Calculated properties

According to PBEsol on HSE06 geometries, an Al vacancy in theta-aluminum(III) oxide (C2/m) (charge -1, spin 1, on the Al site with 4 O at a mean 1.77 Å, about C2h symmetry, nucleus: Al with 4 O at 1.75 to 1.80 Å, 3.12 Å from the atom with the most spin, mean of 4 alike) has a quadrupole coupling constant CQ(²⁷Al) of 5.72 MHz and a Voronoi spin population of the atom of -0.001 electrons.